Simulation summary

We ran DD-PBE0 on molecular O2 at an interstitial site in a-InGaZnO4 with a reduced density of 5.24 g/cm³ (site next to a void, relaxing at q = 0 to triplet O2 with no O–metal bonds) (remark: a learned potential made the glass; not checked against measurements, and a related check on crystals missed; one site in one model) and found that its effective U parameter (correlation energy) is -0.93 eV.